Formula	System	Method	Remark	Work-function modification Δϕ due to the coating [eV]
bare Cu(111)	ordered monolayer of the phosphonic acid C12H27O3P (R-PO(OH)2 → RPO3* + H2, R = dodecyl), 5.21 molecules per nm², 2 per cell	optB88-vdW on rev-vdW-DF2 geometries	this kind of calculation missed its lab check; such changes were mostly too negative; noisy by about 0.05 eV; includes a rearrangement of the surface; without spin, though the layer may be magnetic	-0.55
bare Mo(110)	ordered monolayer of the alkyne C6H10 (R-C≡CH → RCC* + ½ H2, R = butyl), 3.58 molecules per nm², 1 per cell	r2SCAN+rVV10 on rev-vdW-DF2 geometries	this kind of calculation missed its lab check; such changes were mostly too negative	-0.92